Calculated properties

We ran r2SCAN molecular dynamics on one impact of a neutral 35 eV Ar atom on bare Si(100) p(2x2) slab with tilted dimers (incident along the normal, aimed at a point 0.1 Å from the highest Si atom, on a line that passes 0.10 Å from Si at the top and 1.82 Å from Si 1.4 Å below the top, slab at 0 K) (remark: one trajectory, not a mean) and found that its deepest penetration of the argon projectile beneath the uppermost slab atom (negative if it stays above that atom) is 0.31 Å, its smallest projectile–Si internuclear distance during the collision is 1.44 Å and its maximum recoil energy of any Si target atom is 28.23 eV. When one impact of a neutral 50 eV Ar atom on clean monoclinic HfO2(-111) surface (incident along the normal, aimed at a point 0.1 Å from the highest Hf atom, on a line that passes 1.69 Å from O at the top and 0.10 Å from Hf 0.9 Å below the top, slab at 0 K) is calculated with r2SCAN molecular dynamics (remark: the pseudopotentials make the closest collision's repulsion too high; one trajectory, not a mean), the deepest penetration of the argon projectile beneath the uppermost slab atom (negative if it stays above that atom) is -0.40 Å, the smallest projectile–Hf internuclear distance during the collision is 1.37 Å, the smallest projectile–O internuclear distance during the collision is 1.92 Å, the maximum recoil energy of any O target atom is 4.61 eV and the maximum recoil energy of any Hf target atom is 24.76 eV. When one impact of a neutral 42 eV Ar atom on C(0001) (graphite) (incident along the normal, aimed at a point 0.1 Å from the middle of the widest gap between the top atoms, on a line that passes 1.32 Å from C at the top and 1.36 Å from C at the top, slab at 0 K) is calculated with r2SCAN molecular dynamics (remark: one trajectory, not a mean), the deepest penetration of the argon projectile beneath the uppermost slab atom (negative if it stays above that atom) is -0.43 Å and the smallest projectile–C internuclear distance during the collision is 1.77 Å.